InGaZnO₄ in a low-density amorphous state at 4.75 g/cm³, In atom (with a share of the trapped electrons; neighbours O at 2.11, 2.13 and 2.21 Å; nearest metal Zn at 2.53 Å; 1.99 Å from the defect) at an O vacancy (charge 0; the missing O was bonded to 1 In and 2 Zn; nearest metals In at 2.0 Å, Zn at 2.2 Å, Zn at 2.6 Å, Ga at 3.1 Å and Ga at 3.3 Å); r²SCAN (remark: not checked against measurements; a learned potential made the glass; includes a lasting rearrangement of the glass; with the core hole its sign may differ); initial-state chemical shift of the In 1s binding energy from its mean in the defect-free film 0.04 eV; initial-state indium 1s core-electron binding energy minus that of the same atom without the defect 0.49 eV